Substitutional Cl on the N site (ClN) in sinoite (N2OSi2) was studied in DD-RSH-CAM, where its d_min(Cl–Si), q = -2 equals 2.54 Å and its Cl displacement from the ideal lattice site, charge state -2 equals 2.27 Å.